DFT results

DD-RSH-CAM gives a neutral Sn vacancy in zinc aluminum tin nitride (ZnAl2SnN4) (space group Pm) (32-atom cell) a total magnetic moment per cell of 4 μ_B and a highest spin magnetic moment among all atomic sites of 0.820 μ_B. TPSSh predicts that In3Ga2Al2As7 (space group P1) has a calculated widest DOS gap near the Fermi level E_F of 1.065 eV and a calculated E_gap (HOMO-LUMO) of 1.065 eV. BEEF-vdW gives the (0 1 0) facet of yttrium scandium hafnium nitride (YSc2Hf3N6) (space group C2/m) (14.4 Å film) a density of electronic states g(E) within roughly 0.2 eV on either side of the Fermi level of 0.356 states/eV per atom. DFT-HSE06 gives the (1 0 0) facet of barium magnesium silicide (BaMg2Si2) (space group I4/mmm) (13.8 Å film) a density of electronic states g(E) within roughly 0.2 eV on either side of the Fermi level of 0.126 states/eV per atom. PET-MAD-S 1.6 (machine-learned potential) gives Ag replacing Pd in B2 CuPd (space group Pm-3m) (1 in 16) a ΔE_sub of 0.37 eV. DFT (LDA) gives a neutral native Te interstitial in scandium telluride (Sc2Te3) (space group C2/m) (30-atom cell, Te-rich) (remark: doubtful: it includes the strain energy of another functional's geometry) a formation enthalpy of 1.15 eV. r²SCAN+SOC gives ruthenium palladium silicide (Ru4PdSi5) (space group P4/mmm) a density of electronic states g(E) within roughly 0.2 eV on either side of the Fermi level of 0.182 states/eV per atom. PET-OMat-S (machine-learned potential) predicts that intermetallic Cr3Pt2Au3 (space group Cmmm) (remark: not the ground state) has an E_f of 0.03 eV per atom. HSE03 gives the (100) surface of K3InBr4 (space group I4/mmm) (6.5 Å film) a conduction band minimum below the vacuum level of 1.40 eV. optB88-vdW gives the (1 0 0) facet of tetragonal ClOY (5.8 Å film) (remark: doubtful: it includes the strain energy of another functional's geometry) a specific surface energy of 1.12 J m-2. DFT-r2SCAN gives magnesium cadmium sulfide (MgCdS2) (space group Cm) a density of 3.482 g/cm³, a mean nearest-neighbor separation of 2.469 angstrom, a lattice parameter a of 13.52 angstrom, a b-axis length of 4.084 angstrom, a lattice parameter c of 7.047 angstrom and a lattice angle β of the conventional cell of 100.2 degrees. DFT-PBEsol gives substitutional Zr in Ni (1 in 27) a density of electronic states g(E) within roughly 0.4 eV on either side of the Fermi level of 1.480 states/eV per atom, a spin polarization P close to the Fermi level of -54.11 %, a total magnetic moment per cell of 12.65 μ_B and a highest spin magnetic moment among all atomic sites of 0.604 μ_B. GFN1-xTB (tight binding) predicts that Ge7Si4Sn (space group Pm) has a B_0 of 73 GPa. DFT-r2SCAN predicts that strontium lanthanum copper antimonide (SrLaCu2Sb2) (space group P-3m1) has an E_f of -0.88 eV per atom. DFT-r2SCAN gives Cd replacing Au (14-fold site) in magnesium gold arsenide (Mg4Au3As) (space group R-3m) (1 in 12) a lattice parameter a of 4.635 angstrom, a ⟨d_NN⟩ (dopant site, 14-fold coordination) of 3.094 angstrom and a lattice volume change on a per-atom basis of 1.548 %. HISS predicts that the (1 0 0) facet of intermetallic BaPt2Ga2 (space group P4/nmm) (4.4 Å film) (remark: doubtful) has a work function φ of 3.17 eV. WC predicts that intermetallic Ag5Sn (space group Cmmm) has a volume of 18.0 A^3/atom. r²SCAN+SOC gives a neutral Cu vacancy (6-fold site) in intermetallic AuCu2 (space group P63/mmc) (36-atom cell, Cu-rich) (remark: doubtful: it includes the strain energy of another functional's geometry) a formation enthalpy of 0.38 eV. DFT-PBEsol gives the (110) surface of UAu2Al2 (space group Cmme) (4.3 Å film) (remark: not the ground state) a work function φ of 4.22 eV. vdW-DF3-opt1 gives neutral interstitial C in intermetallic RuCu5 (space group C2/m) (30-atom cell, Ru-rich) (remark: doubtful: it includes the strain energy of another functional's geometry) a formation enthalpy of 1.34 eV. vdW-DF-cx predicts that antiperovskite Ca3SnO (space group Pm-3m) has a calculated E_gap (HOMO-LUMO) of 0.000 eV. r²SCAN+D3(BJ)-ATM gives InGa2TeSe2 (space group Cm) a volume of 28.4 A^3/atom. GFN1-xTB (tight binding) predicts that P substituting for S (site 1 of 4) in W3SnS4Se4 (space group Pm) (1 in 8) has a density of electronic states g(E) within roughly 0.4 eV on either side of the Fermi level of 0.390 states/eV per atom. DFT-r2SCAN gives AlGa4P2Sb3 (space group R3m) a lattice parameter a of 4.162 angstrom and a lattice parameter c of 50.86 angstrom.